Computed values

[r2SCAN+SOC] Al9Ag2Ca3 [C2/m], mercury atom occupying an aluminum lattice site (8-fold site), 1 of 18 replaced (remark: doubtful: it includes the strain energy of another functional's geometry): ΔE_sub = -0.25 eV
[r2SCAN] NiCoMo2Si2 [R3m], antimony atom occupying a silicon lattice site (4-fold site), 1 of 8 replaced: ΔE_sub = 0.93 eV
[PET-OMat-S (machine-learned potential)] Ga7P6As [R3m], silicon atom occupying a gallium lattice site (site 6 of 7), 1 of 21 replaced: ΔE_sub = 0.94 eV
[rVV10] TaS2 [R-3m], sodium atom occupying a tantalum lattice site, 1 of 8 replaced: ΔE_sub = 1.85 eV
[PET-MAD-S 1.6 (machine-learned potential)] TiCoNi2Al4 [P4/mmm], Hf substituting for Ti, 1 in 4: ΔE_sub = 0.43 eV
[r2SCAN] Hg4SSe3 [Pmn21], P substituting for Se (site 2 of 2), 1 in 12: ΔE_sub = 1.40 eV
[SOGGA11] ordered Mg0.25Cd0.75Te [Pmm2], gallium atom occupying a cadmium lattice site (site 1 of 2), 1 of 12 replaced (remark: doubtful: it includes the strain energy of another functional's geometry): ΔE_sub = 1.31 eV
[r2SCAN] AlIr7 [Fm-3m], tin atom occupying an aluminum lattice site, 1 of 4 replaced: ΔE_sub = 2.05 eV
[PBEsol] RhLi3H4 [Cmcm], cobalt atom occupying a rhodium lattice site, 1 of 8 replaced: ΔE_sub = 1.16 eV
[r2SCAN] Ni, tin at a substitutional site, 1 of 27 replaced: ΔE_sub = 0.32 eV
[LDA] TiZr2Se3Te3 [Cm], bromine atom occupying a selenium lattice site (next to 3 Zr), 1 of 9 replaced (remark: doubtful: it includes the strain energy of another functional's geometry): ΔE_sub = -0.54 eV
[PET-OMat-S (machine-learned potential)] Ti2VAu [P42/mmc], Mn substituting for Ti, 1 in 16: ΔE_sub = 0.41 eV